Q: What does r2SCAN give for a (101)-oriented orthorhombic Cu₂GeTe₂S surface (No. 44)?
A: The surface energy is 0.28 J m-2.

Q: What does r2SCAN give for rhombohedral NaCa₄B₃N₆ (No. 166)?
A: The heat of formation is -1.30 eV per atom.

Q: What does r²SCAN+rVV10 give for monoclinic TlGeAsO₆ (No. 10)?
A: The cell volume per atom is 11.0 Å³/atom.

Task: estimate the HSE06 result for hexagonal thorium ditelluride (No. 189).
Answer: theoretical E_gap 0.00 eV

Task: estimate the r²SCAN+rVV10 result for rhombohedral ReN₂H (No. 160).
Answer: heat of formation -0.25 eV per atom

Q: What does r2SCAN give for hexagonal TlB₂C₆ (No. 191)?
A: The magnetic moment is 0.00 Bohr magnetons per atom.

Q: What does r²SCAN+rVV10 give for WMoSe4 (Ama2)?
A: The volumetric mass density is 7.65 g cm⁻³, the energy relative to competing phases is 29 meV atom⁻¹ and the cohesive energy per atom is 4.86 eV per atom.

Task: estimate the r2SCAN result for tetragonal Mg₅Pd₆Bi (No. 123).
Answer: shear modulus G 24 GPa and Young modulus 67 GPa

Task: estimate the r²SCAN+D4 result for orthorhombic Ge₂Si₅H₂ (No. 63).
Answer: heat of formation 0.03 eV per atom

Q: What does r2SCAN give for ScPd2Al (I4/mmm)?
A: The compression modulus is 142 GPa.

Task: estimate the the study of doping limits (r²SCAN, against HSE06's band edges) result for Na2CaHfTe4 (P2/m).
Answer: p-type Fermi level limit above Ev 0.15 eV and n-type doping limit (E_CBM − EF) -0.17 eV

Task: estimate the r2SCAN result for a (202̄1)-oriented hexagonal CaPtCu₄ surface (No. 187).
Answer: surface energy 1.41 J m-2